DFT results

According to HSE06 hybrid DFT, a substitutional antimony atom paired with carbon in an interstitial position in c-Si (in its lowest form at each charge) (remark: a charge isn't stable at this strain) has a change in formation energy at +2% biaxial strain in the (001) plane in the most favourable orientation (charge -1, Fermi level at the valence band top) of -626 meV.